DFT results

gaseous VHEt3, name: triethylhydridovanadium; ωB97M-V//ωB97X-D3(BJ); V 3d share of the orbital emptied by vertical ionization 94 %; root-mean-square radius of the orbital emptied by vertical ionization 1.1 Å